| Compound | System | Theory | Remark | Result |
|---|---|---|---|---|
| (2×1)-reconstructed Si(100) surface with one Si–OH and one Si–H per dimer, all Si–OH on the same side of the row | Cl atom (in Cl2MoO2; bonded to Mo; accepting an H bond from O; one of 2 alike) of reacted MoO2Cl2 (inserted into a surface Si-Si bond), surface coverage 0.85 nm⁻² | PBEsol ΔSCF on r2SCAN+rVV10 geometries | not checked against measurements; other products may be lower; less sure, as electrons probably drifted into a level that the hole pulls down | Cl 2p3/2 XPS chemical shift referenced to the Cl atom bonded to Mo in the free MoO2Cl2 molecule -3.69 eV |
| hydroxylated α-Al2O3(0001) slab carrying 15.3 bridging OH groups per square nanometer of surface | Cl atom (bonded to Si; accepting an H bond from O; one of 2 alike) of intact adsorbed SiCl2, surface coverage 0.73 nm⁻² | HSE06 ΔSCF on r2SCAN+rVV10 geometries | not checked against measurements | Cl 2p3/2 XPS chemical shift referenced to the Cl atom bonded to Si in the free SiCl2 molecule -2.96 eV |
| clean C54-TiSi2(001) slab | Cl atom (bonded to Si, and to Ti of the surface; Cl-Si 2.45 Å, Cl-surface Ti 2.42 Å; one of 2 alike) of intact adsorbed Si2Cl6, surface coverage 0.64 nm⁻² | PBEsol ΔSCF on r2SCAN+rVV10 geometries | not checked against measurements; the thin slab distorts; the surface is metastable, as it has a lower form; partly dissociated, with a bond stretched by over 18%; at best metastable, as a reacted form is lower; a bond of the surface opens | Cl 2p3/2 binding energy shift relative to Cl bonded to Si in gas-phase Si2Cl6 (work function of the adsorbate-free surface added) -3.65 eV |
| bare Ru(0001) | Cl atom (in C2H6ClSi; bonded to Si, and to Ru of the surface) of reacted SiMe2Cl2 (split into C2H6ClSi (on Ru) and Cl (on Ru)), coverage 0.99 per nm² | RPBE ΔSCF on r2SCAN+rVV10 geometries | not checked against measurements; other products may be lower | core-level Cl 2p3/2 binding-energy shift (relative to Cl bonded to Si in gaseous SiMe2Cl2, after adding the adsorbate-free surface's work function) -1.90 eV |
| bare monoclinic HfO2(001) | Cl atom (in Cl3Ti; bonded to Ti) of reacted TiCl4 (split into Cl3Ti (on Hf and O) and Cl (on Hf)), coverage 0.95 per nm² | HSE06 ΔSCF on r2SCAN+rVV10 geometries | not checked against measurements; the surface is metastable, as it has a lower form; other products may be lower | Cl 2p3/2 XPS chemical shift referenced to the Cl atom bonded to Ti in the free TiCl4 molecule -1.61 eV |
| β-Si3N4(0001) termination carrying 6.0 NH2 + 6.0 NH per nm² | Cl atom (in Cl2Si; bonded to Si; accepting 2 H bonds from N; one of 2 alike) of the adsorbed product of the step N-H* + N-SiCl3* → (N)2SiCl2* + HCl (earlier: SiCl4 binds at N-H and loses Cl as HCl), surface coverage 0.67 nm⁻² | r2SCAN ΔSCF on r2SCAN+rVV10 geometries | not checked against measurements; the product may have lower forms | Cl 2p3/2 XPS chemical shift referenced to the Cl atom bonded to Si in the free SiCl4 molecule -3.15 eV; initial-state contribution to the chlorine 2p3/2 chemical shift from chlorine bonded to silicon in SiCl4 vapour -1.79 eV; final-state contribution to the Cl 2p3/2 core-level shift relative to Cl bonded to Si in gas-phase SiCl4 -1.36 eV |
| amorphous SiO2 surface with OH at an areal density of 4.1 nm⁻² | Cl atom (bonded to Si; accepting an H bond from O; one of 2 alike) of intact adsorbed SiCl2, surface coverage 0.69 nm⁻² | r2SCAN ΔSCF on r2SCAN+rVV10 geometries | not checked against measurements; one small patch, and a learned potential made the glass; the surface is metastable, as it has a lower form; at best metastable, as a reacted form is lower | Cl 2p3/2 XPS chemical shift referenced to the Cl atom bonded to Si in the free SiCl2 molecule -1.31 eV; initial-state contribution to the chlorine 2p3/2 chemical shift from chlorine bonded to silicon in SiCl2 vapour -0.61 eV; final-state contribution to the Cl 2p3/2 core-level shift relative to Cl bonded to Si in gas-phase SiCl2 -0.70 eV |
| O-covered Mo(110) (0.50 ML, threefold sites, 2×1) | Cl atom (in Cl4Mo; bonded to Mo, and to Mo of the surface) of reacted MoCl5 (split into Cl4Mo (on Mo and O) and Cl (on Mo)), surface coverage 0.89 nm⁻² | r2SCAN ΔSCF on r2SCAN+rVV10 geometries | not checked against measurements; other products may be lower | Cl 2p3/2 binding energy shift relative to Cl bonded to H in gas-phase HCl (work function of the adsorbate-free surface added) -3.68 eV; Cl 2p3/2 CLS in the initial-state approximation, relative to Cl bonded to H in gas-phase HCl, after addition of the adsorbate-free slab's work function 0.57 eV; final-state relaxation contribution to the Cl 2p3/2 chemical shift from chlorine bonded to hydrogen in the free HCl molecule, vacuum-referenced by adding the adsorbate-free surface's work function -4.25 eV |
| clean Rh(111) surface | Cl atom (bonded to Ti, and to 2 Rh of the surface; one of 2 alike) of intact adsorbed TiCl4, surface coverage 1.01 nm⁻² | r2SCAN ΔSCF on r2SCAN+rVV10 geometries | not checked against measurements | Cl 2p3/2 binding energy shift relative to Cl bonded to Ti in gas-phase TiCl4 (work function of the adsorbate-free surface added) -2.19 eV; Cl 2p3/2 CLS in the initial-state approximation, relative to Cl bonded to Ti in gas-phase TiCl4, after addition of the adsorbate-free slab's work function 0.50 eV; final-state relaxation contribution to the Cl 2p3/2 chemical shift from chlorine bonded to titanium in the free TiCl4 molecule, vacuum-referenced by adding the adsorbate-free surface's work function -2.69 eV |
| clean a-InGaZnO4 slab | Cl atom (bonded to In, and to Zn of the surface) of intact adsorbed InCl3, surface coverage 0.86 nm⁻² | HSE06 ΔSCF on r2SCAN+rVV10 geometries | not checked against measurements; one small patch, and a learned potential made the glass | Cl 2p3/2 XPS chemical shift referenced to the Cl atom bonded to In in the free InCl3 molecule -1.14 eV |
| O-covered Ir(111) (0.25 ML, fcc sites, 2×2) | Cl atom (in Cl5W; bonded to W; Cl-W 2.32 Å) of reacted WCl6 (split into Cl5W (on Ir and O) and Cl (on Ir)), surface coverage 0.98 nm⁻² | r2SCAN ΔSCF on r2SCAN+rVV10 geometries | not checked against measurements; other products may be lower | Cl 2p3/2 binding energy shift relative to Cl bonded to W in gas-phase WCl6 (work function of the adsorbate-free surface added) -2.29 eV; Cl 2p3/2 CLS in the initial-state approximation, relative to Cl bonded to W in gas-phase WCl6, after addition of the adsorbate-free slab's work function -0.58 eV; final-state relaxation contribution to the Cl 2p3/2 chemical shift from chlorine bonded to tungsten in the free WCl6 molecule, vacuum-referenced by adding the adsorbate-free surface's work function -1.71 eV |